rhombohedral Sc2GeTe (R3m)
functional: DFT (PBEsol)
density of states N(E) averaged over approximately EF ± 0.4 eV: 0.407 states/eV per atom

rhombohedral Nb3Mo4 (R3m), Mo(Nb)^0 defect (site 3 of 3), 28-atom cell
functional: r2SCAN meta-GGA
density of states N(E) averaged over approximately EF ± 0.4 eV: 0.531 states/eV per atom

monoclinic Ga3B5N4As4 (Cm), As(B)^0 defect (site 1 of 5), 32-atom cell
functional: DFT (PBEsol)
density of states N(E) averaged over approximately EF ± 0.4 eV: 0.109 states/eV per atom

CaY2Cu (P4/mmm), Li substituting for Cu, 1 in 8
functional: HSE06 hybrid DFT
density of states N(E) averaged over approximately EF ± 0.4 eV: 0.791 states/eV per atom